{"compound": "monoclinic hafnium dioxide", "space_group": "P2_1/c", "system": "Y on the Hf site, charge +1, spin 1, about C1 symmetry, nucleus: Hf with 7 O at 2.04 to 2.22 Å, 2.14 Å from the atom with the most spin", "method": "PBEsol on HSE06 geometries", "remark": "a lower, rearranged state exists; the isotropic part lacks core polarization", "isotropic hyperfine coupling constant of ¹⁷⁷Hf [MHz]": -6.96, "dipolar ¹⁷⁷Hf hyperfine coupling constant T (A∥ = a_iso + 2T) [MHz]": -0.23}